Calculations on the (010) surface of Au8Ag3Al2 (Cmmm) (7.5 Å film) with PBEsol (remark: doubtful: the k-mesh, or the interpolation on it, may be too coarse) yield a WF of 4.22 eV.

Calculations on Br substituting for Se (site 2 of 5) in Hf5S3Se5Te2 (No. 156) (on 1 of 15 sublattice sites) with r2SCAN+D3(BJ) yield a density of electronic states g(E) within roughly 0.4 eV on either side of the Fermi level of 0.218 states/eV per atom.

With LDA, we obtain for Bi substituting for Si (site 3 of 6) in Sn3GeSi6 (No. 8) (on 1 of 18 sublattice sites) (remark: doubtful) a total magnetic moment per cell of 0.145 Bohr magnetons and a largest atomic spin magnetic moment of 0.035 Bohr magnetons.

With r2SCAN+SOC, we obtain for a neutral S-on-Se antisite (next to 1 Hg and 3 Zn) in HgZn2SSe2 (No. 156) (24-atom supercell, elemental reference states) a formation energy E_f of -0.13 eV.

Calculations on the (10-10) surface of MgSc2SnO6 (P-3m1) (11.6 Å film) with HSE06 yield an E_vac − E_VBM of 6.05 eV.

With HSE06, we obtain for As substituting for Se (site 2 of 3) in WMoSe3Te (No. 187) (on 1 of 18 sublattice sites) (remark: doubtful) a total magnetic moment per cell of 0.498 Bohr magnetons and a largest atomic spin magnetic moment of 0.120 Bohr magnetons.

With HSE06, we obtain for a neutral Au-on-Ca antisite in CaPdAu (C2/m) (36-atom cell) a density of electronic states g(E) within roughly 0.4 eV on either side of the Fermi level of 0.279 states/eV per atom.

Calculations on the (101) surface of MnFe2F8 (I-42m) (4.3 Å film) with HISS (remark: not the ground state) yield a net spin moment of 1.36 μB/atom.

With PBEsol, we obtain for Hf2NbC3 (No. 139) a density of electronic states g(E) within roughly 0.4 eV on either side of the Fermi level of 0.241 states/eV per atom.

Calculations on a neutral Sr monovacancy (site 6 of 7) in BaSr15 (No. 123) (supercell size: 32 atoms, chemical potential limit: Sr-rich) with PET-OMAD-S (machine-learned potential) yield a formation energy E_f of 0.87 eV.

With PET-MAD-S 1.6 (machine-learned potential), we obtain for a neutral Y interstitial in Y4SbAsSe2 (No. 10) (32-atom supercell, elemental reference states) a formation energy E_f of 4.52 eV.

With r²SCAN, we obtain for Ti substituting for In in Cu2InAlS2Se2 (No. 1) (on 1 of 4 sublattice sites) a computed largest Eg near the Fermi energy of 0.526 eV and a computed occupied-unoccupied gap of 0.526 eV.

Calculations on the (110) surface of Y2PdGa (No. 123) (film thickness 4.9 Å) with PBEsol yield a surface energy of 1.21 J/m2.

Calculations on Te substituting for Cl in Cs2NbClI5 (No. 107) (on 1 of 4 sublattice sites) with SCAN+rVV10 (remark: doubtful: it includes the strain energy of another functional's geometry) yield a substitution energy of 1.75 eV.

Calculations on the (110) surface of HfV2O6 (No. 12) (film thickness 6.5 Å) with HSE06 yield a largest atomic spin magnetic moment of 0.799 Bohr magnetons.

With LDA, we obtain for Mn substituting for Mg in MgTiFe4 (No. 216) (on 1 of 4 sublattice sites) (remark: doubtful: it includes the strain energy of another functional's geometry) a substitution energy of 0.51 eV.

Calculations on MgTiN2 (No. 166) with r²SCAN yield an atomic volume of 9.8 Å³/atom.

Calculations on Ca substituting for Zr in monoclinic zirconium(IV) oxide (on 1 of 8 sublattice sites) with mBEEF yield a total magnetic moment per cell of 2 Bohr magnetons and a largest atomic spin magnetic moment of 0.554 Bohr magnetons.

Calculations on Cu4SiGeS6 (No. 1) with r²SCAN yield a CBM effective mass of 0.23 m_0.

Calculations on Ba2ZnSi2SO6 (No. 1) (two dopants in close proximity) with r²SCAN yield a pair interaction energy (negative = attractive) of 0.833 eV.

With HSE06, we obtain for the (010) surface of SrCuCo2F8 (No. 65) (film thickness 10.8 Å) a net spin moment of 0.58 μB/atom.

With HSE06, we obtain for the (110) surface of BaGeAs2 (No. 122) (film thickness 15.8 Å) an average nearest-neighbor distance ⟨dNN⟩ of 2.613 Å, a film thickness measured between the outermost atomic centers of 14.46 Å and a minimum atomic pair distance r_min of 2.276 Å.

Calculations on a neutral N interstitial in ScAl5N6 (No. 156) (48-atom supercell, elemental reference states) with r²SCAN yield a formation energy E_f of 3.55 eV.

Calculations on Pt substituting for Ru in VRuCoSi3 (No. 160) (on 1 of 4 sublattice sites) with PET-OMAD-S (machine-learned potential) yield a substitution energy of -0.83 eV.